When Al on Ni's site in NiSi2 (Fm-3m) is calculated with RPBE + defect scattering theory (remark: not checked against measurements; the real crystal may never be dilute in its defects), the residual resistivity in the dilute limit is 8.61 μΩ cm per at.%. When splitting of chemisorbed SiBr3Cl into adsorbed SiBr3 and a chlorine adatom on Si-terminated Mo3Si(110) is calculated with harmonic transition-state theory on RPBE//rev-vdW-DF2 (remark: DFT didn't follow the whole path; the reactant is unbound in this method, so this means little), the log10 of the forward rate constant in s⁻¹ (200 °C) is 9.2, the log10 of the forward rate constant in s⁻¹ (300 °C) is 9.7 and the log10 of the forward rate constant in s⁻¹ (400 °C) is 10.1. When the ligand transfer F* + SiHCl(CH3)2 → Cl* + SiHF(CH3)2, which hands Cl to a top La atom (originally bonded to 9 F) on LaF3(0001) (1.33 nm² cell) is calculated with HSE06-D3(BJ)//r2SCAN+rVV10 (remark: r2SCAN+rVV10 missed its lab check on barriers; includes a rearrangement after desorption), the overall barrier (largest rise from any state to a later one, desorption included) is 0.57 eV. When the initial uptake of MoO2Cl2 with no inhibitor on Si(100)-(2×1), with one OH and one H on each dimer, and every OH on the same side of the row versus amorphous HfO2 with 6.7 OH per nm² (precursor at 10 Pa) is calculated with transition-state theory on rev-vdW-DF2//r2SCAN+rVV10 (no better than guessing on published processes) (remark: this method missed its lab check on sticking probabilities; first steps on ideal surfaces, not a film's selectivity; one patch of a glass that a learned potential made; this approach missed its lab check on selectivity), the log10 of the uptake rate on hydroxylated Si over that on HfO2 (250 °C) is -3.7, the log10 of the uptake rate on hydroxylated Si over that on HfO2 (400 °C) is -3.9 and the log10 of the uptake rate on hydroxylated Si over that on HfO2 (550 °C) is -3.7. When an O vacancy holding one H in amorphous In-Ga-Zn oxide (In:Ga:Zn = 3:2:1) (mean over sites) is calculated with DD-PBE0 (remark: a learned potential made the glass; not checked against measurements; in r2SCAN it would probably ionise first at some sites), the lowest single-hop barrier (charge +1, from H on metal to a hydroxyl) is 1.33 eV and the lowest single-hop barrier (charge +1, H moves among the metals) is 1.60 eV. When an Ir-for-Ga substitution in GaN (gallium nitride) (spin magnetic moments of 1 and 2 μB in charge states +1 and 0, respectively) is calculated with DFT-HSE06, the mass-weighted displacement ΔQ between the charge states (+1/0) is 1.63 amu^½ Å and the largest displacement of an atom between the charge states (+1/0) is 0.15 Å. We ran ωB97X-D3(BJ) on gaseous W(CO)4(N2)⁻ (doublet, anion of: tetracarbonyl(dinitrogen)tungsten) and found that its Hirshfeld charge on the W atom is -0.05 e, its least positive Hirshfeld charge on one carbonyl ligand is -0.24 e, its most positive Hirshfeld charge on one carbonyl ligand is -0.20 e, its Hirshfeld charge on the dinitrogen ligand is -0.09 e, its Hirshfeld spin population on the W atom is 0.39 and its lowest Hirshfeld spin population on one carbonyl ligand is -0.06. We ran PW6B95-D3(BJ)//ωB97X-D3(BJ) on the reactant complex of the gas-phase oxidative addition Ru(CH3)Cp(CO) + SiH2Cl2 → RuH(SiHCl2)(CH3)Cp(CO) (singlet) (remark: not checked against measurements) and found that its enthalpy at 298 K relative to the separated reactants is -61.4 kJ/mol. When the initial uptake of Mo(CO)6 after the inhibitor acetylacetone (enol) (100 Pa; a full layer wherever it stays) on uncovered Mo(110) vs. NH2/NH-terminated amorphous Si3N4 (4.3 and 4.3 per nm² respectively) (at 10 Pa precursor) is calculated with transition-state theory on optB88-vdW//r2SCAN+rVV10 (no better than guessing on published processes) (remark: r2SCAN+rVV10 missed its lab check on sticking probabilities; first steps on ideal surfaces, not a film's selectivity; one patch of a glass that a learned potential made; the limits are for a further step that takes 1 s or no time; the slab has a lower form; this approach missed its lab check on selectivity; uptake on Mo(110) is rough), the lower limit of log10 of the uptake rate on Mo(110) over that on Si3N4 (150 °C) is -13.6, the lower limit of log10 of the uptake rate on Mo(110) over that on Si3N4 (250 °C) is -13.3, the lower limit of log10 of the uptake rate on Mo(110) over that on Si3N4 (350 °C) is -11.8, the upper limit of log10 of the uptake rate on Mo(110) over that on Si3N4 (150 °C) is -6.0, the upper limit of log10 of the uptake rate on Mo(110) over that on Si3N4 (250 °C) is -5.7 and the upper limit of log10 of the uptake rate on Mo(110) over that on Si3N4 (350 °C) is -5.4. We ran HSE06-D3(BJ)//r2SCAN+rVV10 with a CCSD(T) cluster correction on the etch step (*O)3Si(CH3) + HF(g) + NH3(g) → (*O)2SiF(CH3) + *OH + NH3(g) (HF breaking the Si-O back bond, with NH3 as the proton's relay) on amorphous SiO2 surface bearing 4.1 Si-CH3 groups per square nanometer (Si site with initial Si-O bond lengths of 1.61, 1.64 and 1.66 Å and Si-C of 1.84 Å, cleavage of the 1.66 Å bond, 1.45 nm² surface cell) (remark: not checked against measurements; one patch of a glass that a learned potential made; one site of one small amorphous model) and found that its co-adsorption energy of both molecules before reaction (negative if bound) is -1.07 eV. We ran LDA on r2SCAN+rVV10 geometries on w-SiC with a 180° domain wall on (11-20) (armchair-oriented inversion boundary) (remark: not checked against measurements) and found that its wall energy is 564.9 mJ/m² and its barrier for the whole wall to move one step is 561.4 mJ/m². When a recoiling As atom in GaAs (F-43m) (bonded to 4 Ga, 144-atom cell at 0 K, kicked along [0.32 -0.48 1], 26° from pointing at a bonded neighbour, on a line that passes 1.1 Å from the Ga atom 2.2 Å ahead, one trajectory after a recoil of 17.2 eV) is calculated with r2SCAN molecular dynamics, the potential energy over the perfect crystal's (at 59.69 fs) is 8.74 eV, the potential energy over the perfect crystal's (at 90.6 fs) is 12.41 eV, the potential energy over the perfect crystal's (at 137.38 fs) is 13.44 eV, the potential energy over the perfect crystal's (at 204.88 fs) is 14.18 eV, the potential energy over the perfect crystal's (at 302.38 fs) is 13.05 eV and the potential energy over the perfect crystal's (at 452.38 fs) is 10.64 eV. When a freestanding 1.11-nm-thick (111)-oriented thin film of Ir (iridium) (No. 225) (5-atomic-layer slab, ordered O adsorption on the top side at a coverage of 7.8 × 10¹⁴ atoms/cm², conduction along [10-1] at 300 K) is calculated with PBEsol + non-self-consistent spin-orbit coupling on rescaled r2SCAN geometries (remark: not checked against measurements), the ballistic conductance per width (Fermi level shifted by -0.2 eV) is 18.4 G₀/nm, the ballistic conductance per width (Fermi level shifted by -0.1 eV) is 18.3 G₀/nm, the ballistic conductance per width (Fermi level shifted by +0.1 eV) is 17.8 G₀/nm and the ballistic conductance per width (Fermi level shifted by +0.2 eV) is 16.3 G₀/nm. We ran DFT-r2SCAN on a Zn atom (with a share of the trapped electrons; neighbours O at 1.97, 2.02 and 2.18 Å; nearest metal Zn at 2.45 Å; 1.6 Å from the defect) at an O vacancy holding one H (charge -1; as H on metal; the missing O was bonded to 1 Ga and 3 Zn; nearest metals Zn at 1.5 Å, Zn at 1.6 Å, Zn at 1.8 Å, Zn at 2.0 Å and Zn at 3.3 Å) in amorphous Ga-Zn oxide (Ga:Zn = 1:2) (remark: such values missed their lab check; a learned potential made the glass; metals trap two of the electrons, and in HSE06 such forms are almost never as stable as charge +1) and found that its quadrupole coupling C_Q of ⁶⁷Zn is -20.9 MHz and its field-gradient asymmetry η is 0.78. When the gas-phase dissociation Rh(NH2)(OAc)2 → Rh(OAc)2 + NH2 is calculated with B2GP-PLYP-D3(BJ)//ωB97X-D3(BJ) (remark: not checked against measurements), the bond dissociation energy at 0 K is 1.99 eV. When an O atom (bonded to 3 In and 1 Zn; 3.10 Å from the defect) at interstitial H (charge +1; as a hydroxyl; nearest metals Zn at 2.2 Å, Zn at 2.4 Å, Zn at 2.5 Å, In at 2.6 Å and In at 2.7 Å) in amorphous In-Zn-O with In:Zn = 1:1 is calculated with LAK on r2SCAN geometries (remark: such values missed their lab check; a learned potential made the glass; includes a lasting rearrangement of the glass), the quadrupole coupling C_Q of ¹⁷O is 2.83 MHz. We ran r2SCAN+rVV10 on SrSnO3 perovskite ((001) epilayer with -2% biaxial strain, sp. gr. P21/m) (remark: not checked against measurements) and found that its share of O in the valence band edge is 0.94, its share of Sn in the conduction band edge is 0.48, its share of O in the conduction band edge is 0.47 and its share of Sr in the conduction band edge is 0.05. We ran rev-vdW-DF2 on the reaction MoH2(cyclo[C(CHCH3)CHCHCHCH])(EtCp)* → MoH2(EtCp)* + cyclo[C(CHCH3)CHCHCHCH]* on Mo(110) (remark: this method missed its lab check) and found that its activation barrier from the adsorbed reactant is 0.23 eV. When low-density a-InGaZnO4 (5.24 g/cm³) with interstitial H (charge state q = -1, hydroxyl with r(O–Zn) = 2.01, 2.10, 2.19 Å and r(H···O) = 1.91 Å to the next O) is calculated with DFT-r2SCAN (remark: a learned potential made the glass; this method's wavenumbers just missed their lab check), the harmonic O-H stretch wavenumber is 3319 cm-1, the O-H bond length is 0.988 Å and the Bader charge of H is 0.61 e. We ran PBEsol ΔSCF on r2SCAN+rVV10 geometries on an O atom (bonded to 2 O) of intact adsorbed O3 on adsorbate-free Cu(111) (areal coverage of 1.14 per square nanometer) (remark: at best metastable, as a reacted form is lower) and found that its core-level O 1s binding energy (from the Fermi level, calibrated to one measured line) is 532.35 eV. We ran HSE06 ΔSCF on r2SCAN geometries on a Ga atom (with a share of the trapped electrons; neighbours O at 1.88, 1.91 and 1.95 Å; nearest metal Ga at 2.51 Å; 3.58 Å from the defect) at interstitial H (charge -1; as a hydroxyl; nearest metals Ga at 2.4 Å, Ga at 2.6 Å, Ga at 2.7 Å, Ga at 2.8 Å and Ga at 2.9 Å) in amorphous Ga2O3 (a-Ga2O3) (remark: not checked against measurements; a learned potential made the glass; metals trap two of the electrons, and in HSE06 such forms are almost never as stable as charge +1; includes a lasting rearrangement of the glass; without the cell's charged background, about 0.2 eV higher per unit of positive charge) and found that its core-level Ga 2p binding-energy shift (relative to its element's mean in the defect-free film) is -0.22 eV. When the gas-phase ion-pair formation e⁻ + ZrCl3(NC4H8) → ZrCl3⁻ + NC4H8⁺ (rearranged) + e⁻ (ligand: pyrrolidino) is calculated with ωB97M-V//ωB97X-D3(BJ) (remark: not checked against measurements; a ground state's spin is unsure), the thermochemical threshold energy at 0 K is 7.56 eV. When Mg on Sn's site in rutile SnO2 (P42/mnm) (charge -2, atom: Sn with 6 O at 2.01 to 2.11 Å, 3.1 Å from the defect) is calculated with DFT-r2SCAN, the Bader charge of Sn (ground state) is 2.56 e and the change in the Bader charge of Sn (from the perfect crystal) is -0.02 e. When the surface reaction Al(N(CH3)2)3(ads) + TiCl4(ads) → Al(N(CH3)2)3Cl(ads) + TiCl3(ads) on Al-terminated γ-TiAl(110) is calculated with harmonic transition-state theory on optB88-vdW//rev-vdW-DF2 (remark: the same calculation in rev-vdW-DF2 missed its lab check on barriers), the log10 of the forward rate constant in s⁻¹ (200 °C, per site at unit coverages) is 2.6, the log10 of the forward rate constant in s⁻¹ (300 °C, per site at unit coverages) is 4.5, the log10 of the forward rate constant in s⁻¹ (400 °C, per site at unit coverages) is 5.8 and the log10 of the backward rate constant in s⁻¹ (300 °C, per site at unit coverages) is 7.5.